r2SCAN+rVV10 gives Cs₄Pt(N₃)₂ (001) [I-42d] a VBM depth below vacuum of 3.2 eV.
r2SCAN+U predicts that La₂CuNiO₅ (10-1) [P2/c] has a VBM depth below vacuum of 5.0 eV.
r2SCAN+rVV10 predicts that Re₃HSe₄ (110) [C2/m] has a VBM depth below vacuum of 5.5 eV.
r2SCAN+U gives KFe₂OF₅ (100) [P4/mmm] a VBM depth below vacuum of 7.0 eV.